Simulation summary

LAK on r²SCAN geometries run on low-density amorphous InGaZnO4 (4.75 g/cm³), O atom (bonded to 3 In at 2.08 to 2.11 Å), pristine, quenched model 6 (remark: such values missed their lab check; a learned potential made the glass) finished: nuclear quadrupole coupling constant C_Q of ¹⁷O = 4.04 MHz
r²SCAN run on amorphous In-Ga-Zn oxide (In:Ga:Zn = 1:3:6), O atom (bonded to 1 In, 1 Ga and 2 Zn; 3.52 Å from the defect) at interstitial H (charge -1; as a hydroxyl; nearest metals Ga at 2.4 Å, Zn at 2.6 Å, In at 2.7 Å, In at 2.7 Å and Zn at 3.0 Å) (remark: such values missed their lab check; a learned potential made the glass; metals trap two of the electrons, and in HSE06 such forms are almost never as stable as charge +1; the sign means little, as η is near 1) finished: nuclear quadrupole coupling constant C_Q of ¹⁷O = 3.80 MHz, electric-field-gradient (EFG) asymmetry η = 0.95
LAK on r²SCAN geometries run on amorphous In-Ga-Zn oxide (In:Ga:Zn = 3:1:2), O atom (bonded to 3 In at 2.02 to 2.14 Å), defect-free, quenched sample 4 (remark: such values missed their lab check; a learned potential made the glass) finished: nuclear quadrupole coupling constant C_Q of ¹⁷O = 5.28 MHz
r²SCAN with semicore states run on amorphous In-Ga-Zn oxide (In:Ga:Zn = 4:2:3), O atom (bonded to 2 In and 1 Zn at 1.93 to 2.07 Å), defect-free, quenched sample 5 (remark: such values missed their lab check; a learned potential made the glass; the sign means little, as η is near 1) finished: nuclear quadrupole coupling constant C_Q of ¹⁷O = 3.50 MHz
r²SCAN run on amorphous In-Ga-Zn oxide (In:Ga:Zn = 1:3:2), O atom (bonded to 2 Ga and 1 Zn; 3.54 Å from the defect) at an O vacancy (charge 0; the missing O was bonded to 2 Ga and 1 Zn; nearest metals Ga at 1.5 Å, Ga at 1.8 Å, Zn at 2.7 Å, Ga at 3.4 Å and Zn at 3.5 Å) (remark: such values missed their lab check; a learned potential made the glass) finished: nuclear quadrupole coupling constant C_Q of ¹⁷O = 4.50 MHz, electric-field-gradient (EFG) asymmetry η = 0.44
HSE06 on r²SCAN geometries run on amorphous InZnO_x (In/Zn = 1/1), O atom (bonded to 1 In and 3 Zn; 3.02 Å from the defect) at an O vacancy (charge 0; the missing O was bonded to 3 In and 1 Zn; nearest metals Zn at 1.8 Å, In at 2.0 Å, In at 2.5 Å, In at 2.7 Å and Zn at 2.8 Å) (remark: such values missed their lab check; a learned potential made the glass) finished: nuclear quadrupole coupling constant C_Q of ¹⁷O = 4.19 MHz
r²SCAN with semicore states run on amorphous In-Ga-Zn oxide (In:Ga:Zn = 2:1:1), O atom (bonded to 2 In and 1 Ga at 1.80 to 2.19 Å), defect-free, quenched sample 1 (remark: such values missed their lab check; a learned potential made the glass) finished: nuclear quadrupole coupling constant C_Q of ¹⁷O = 5.46 MHz
HSE06 on r²SCAN geometries run on amorphous In-Ga-Zn oxide (In:Ga:Zn = 3:2:1), O atom (bonded to 2 In and 1 Zn; 2.92 Å from the defect) at an O vacancy holding one H (charge +1; as H on metal; the missing O was bonded to 3 In and 1 Ga; nearest metals Ga at 2.1 Å, In at 2.2 Å, In at 2.3 Å, In at 2.6 Å and Zn at 3.6 Å) (remark: such values missed their lab check; a learned potential made the glass) finished: nuclear quadrupole coupling constant C_Q of ¹⁷O = 5.97 MHz
LAK on r²SCAN geometries run on amorphous InGaO_x (In/Ga = 1/5), O atom (bonded to 2 Ga; to 3 Ga without the defect; 2.00 Å from the defect) at an O vacancy holding one H (charge -1; as H on metal; the missing O was bonded to 3 Ga; nearest metals Ga at 2.1 Å, Ga at 2.2 Å, Ga at 2.3 Å, Ga at 3.1 Å and Ga at 3.7 Å) (remark: such values missed their lab check; a learned potential made the glass; metals trap two of the electrons, and in HSE06 such forms are almost never as stable as charge +1; includes a lasting rearrangement of the glass) finished: nuclear quadrupole coupling constant C_Q of ¹⁷O = -5.80 MHz
LAK on r²SCAN geometries run on amorphous phase of In-Ga-Zn-O with 2:2:1 cation stoichiometry, O atom (bonded to 1 In, 1 Ga and 1 Zn; 1.85 Å from the defect) at interstitial H (charge +1; as a hydroxyl; nearest metals Zn at 2.5 Å, Zn at 2.7 Å, Ga at 2.8 Å, In at 2.8 Å and In at 2.9 Å) (remark: such values missed their lab check; a learned potential made the glass) finished: nuclear quadrupole coupling constant C_Q of ¹⁷O = 3.29 MHz
HSE06 on r²SCAN geometries run on amorphous Ga-Zn oxide (Ga:Zn = 1:5), O atom (bonded to 1 Ga and 2 Zn; 3.84 Å from the defect) at an O vacancy (charge +2; the missing O was bonded to 4 Zn; nearest metals Zn at 2.3 Å, Zn at 2.7 Å, Zn at 2.8 Å, Zn at 3.4 Å and Zn at 3.7 Å) (remark: such values missed their lab check; a learned potential made the glass) finished: nuclear quadrupole coupling constant C_Q of ¹⁷O = 5.70 MHz
r²SCAN run on amorphous phase of In-Ga-Zn-O with 1:1:2 cation stoichiometry, O atom (bonded to 2 In and 1 Zn; 3.59 Å from the defect) at interstitial H (charge +1; as a hydroxyl; nearest metals Zn at 2.3 Å, In at 2.6 Å, In at 2.8 Å, Ga at 2.8 Å and Zn at 3.3 Å) (remark: such values missed their lab check; a learned potential made the glass) finished: nuclear quadrupole coupling constant C_Q of ¹⁷O = 5.80 MHz, electric-field-gradient (EFG) asymmetry η = 0.13